Simulation summary

When Mn₂Si in No. 194 is calculated with r2SCAN meta-GGA, the Si local moment is -0.13 Bohr magnetons.
We ran r²SCAN+rVV10 on Tl4UTe5 in I4/m and found that its U local moment is 2.09 Bohr magnetons.
We ran r²SCAN+rVV10 on C₂₂H₃₂CoN₂O₁₀ in No. 1 and found that its Co local moment is 2.56 Bohr magnetons.
We ran r2SCAN meta-GGA on NbCo2Ni in R-3m and found that its Co local moment is 0.74 Bohr magnetons.